DFT results

| Compound | Symmetry | Case | Functional | Remark | Quadrupole coupling eQVzz/h of ¹⁷O [MHz] | Net spin on the atom (in its Voronoi cell) [electrons] |
|---|---|---|---|---|---|---|
| alpha-Al2O3 | R-3c | interstitial O next to interstitial O, charge +2, spin 1, about C1 symmetry, nucleus: O with 1 O at 1.31 Å and 1 Al at 1.79 Å, part of the defect, 3.4 Å from the atom with the most spin | r2SCAN on HSE06 geometries | - | 13.8 | 0.485 |
| alpha-quartz silica | No. 154 | nearest-neighbor P_Si–B_Si pair, charge -1, spin 1/2, about C1 symmetry, nucleus: O with 1 P at 1.61 Å and 1 Si at 1.62 Å, 1.61 Å from the atom with the most spin, the higher in isotropic coupling's size of 2 such | r2SCAN on HSE06 geometries | this charge is never the stable one | -7.40 | 0.028 |
| monoclinic hafnium oxide | - | W_i center, charge +1, spin 1/2, about C1 symmetry, nucleus: O with 3 Hf at 2.03 to 2.12 Å, 2.93 Å from the atom with the most spin | r2SCAN on HSE06 geometries | - | 0.76 | 0.038 |